Task: estimate the PBEsol0 result for MgIn$_2$Se$_4$ (space group I$\bar{4}$).
Answer: computed band-gap energy 2.91 eV

Task: estimate the SevenNet-0 (machine-learned potential) result for ScTiRu$_6$B (space group P4$_2$/mmc).
Answer: bulk modulus B 225 GPa

Q: What does DFT (r2SCAN) give for PuRh$_3$ (space group Pm$\bar{3}$m)?
A: The unit cell dimension a is 3.969 angstrom, the crystal density is 14.68 g/cm3, the mean distance to the closest neighbouring atom is 2.807 angstrom, the shortest Pu–neighbor distance in the first coordination shell is 2.807 angstrom and the largest Pu–ligand distance in the first coordination shell is 2.807 angstrom.
In the lab, it shows a = 4.008 Å (AuCu3 type).

Q: What does PET-OMat-S (machine-learned potential) give for rock-salt CoO (space group Fm-3m) (+0.8% biaxial strain in the (110) plane) (remark: not the ground state)?
A: The E$_{strained}$ − E$_{unstrained}$ is 1.074 meV/atom and the direction-averaged in-plane stress σ$_{ip}$ (positive for tension) is 2.100 GPa.

Q: What does AM05 give for Fe$_3$Pt (space group Pm$\bar{3}$n) (spins parallel)?
A: The magnetization M is 2.11 μB per atom.
In experiments on Fe3Pt (Cu3Au type, Pm-3m), the saturation moment per atom is 2.24 μB (0 K, ordered state).

Q: What does hybrid DFT (HSE06) give for LiY$_2$Cu$_2$ (space group P4/mbm)?
A: The V/N is 21.9 Å3/atom.

Q: What does DFT (r2SCAN) give for Cd2SO4 (space group P2/c)?
A: The electron band mass is 0.37 mₑ.

Q: What does MACE-MPA-0 (machine-learned potential) give for MgMoF6 (space group Fm-3m)?
A: The bulk modulus B is 68 GPa.